First-principles data

When the point defect Sb_Cd in cubic ordered Mg₀.₇₅Cd₀.₂₅Te (#215) (chemically ordered alloy) is calculated with hybrid DFT (HSE06), the d_min(Sb–Te), q = +2 is 2.88 Å, the off-center distance of the Sb dopant, charge state +2 is 0.01 Å, the d_min(Sb–Te), q = +1 is 2.96 Å, the off-center distance of the Sb dopant, charge state +1 is 0.00 Å, the d_min(Sb–Te), q = 0 is 2.93 Å and the off-center distance of the Sb dopant, charge state 0 is 0.83 Å.